Co2NiAl3 [P3m1]
functional: HSE
remark: doubtful: it includes the strain energy of another functional's geometry
formation enthalpy: -0.20 eV atom⁻¹

HfRuGa [P-62m], (10-10) slab, 18.2 Å thick layer
functional: AM05
E_vac − EF: 3.96 eV

MgS2 [Pa-3], (110) slab, 8.6 Å thick layer
functional: PBEsol+D3
remark: doubtful: it includes the strain energy of another functional's geometry
surface energy: 1.08 J m⁻²

Ti3Cu2Ga [P4/mmm]
functional: r²SCAN
a: 2.795 Å
unit-cell parameter c: 11.14 Å

ordered In3Se3.5S0.5 [C2/m], dopants close together
functional: r²SCAN+D3(BJ)
d_min(S–S): 4.006 Å

LaNiRhSn2 [P4/nmm], neutral nickel vacancy, 30-atom host supercell
functional: HSE
density of states N(E) averaged over approximately EF ± 0.4 eV: 0.410 states/eV per atom

Ni3Pt3Al2 [Fmmm]
functional: r²SCAN
calculated density: 13.01 g/cm³
average nearest-neighbour interatomic distance: 2.605 Å
a: 7.152 Å
unit cell dimension b: 7.577 Å
unit-cell parameter c: 7.680 Å
mean bond length at the Ni site for 12-fold coordination: 2.642 Å

TiNb4TaC6 [P1]
functional: GGA-PBEsol
remark: doubtful: it relaxed to a cell whose proportions differ from the given one's by over 8%
density of states N(E) averaged over approximately EF ± 0.4 eV: 0.335 states/eV per atom

InAl4N4As [I-4]
functional: HSE
reciprocal of the direction-averaged inverse hole effective mass: 1.903 m0

ilmenite CoMnO3, manganese-site vanadium, 1 out of 8
functional: r²SCAN
a: 4.912 Å
unit-cell parameter c: 13.65 Å
average distance from the impurity site to the 6 nearest atoms: 1.930 Å
relative change in volume per atom: 0.422 %

C2NH8Br [P21/m]
functional: HSE06+D3
calculated width of the largest electronic gap close to EF: 6.239 eV
calculated E_LUMO − E_HOMO: 6.239 eV

LaZnGa3 [I4mm], gallium-site aluminum (5-fold site), 1 out of 15
functional: r²SCAN
density of states N(E) averaged over approximately EF ± 0.4 eV: 0.248 states/eV per atom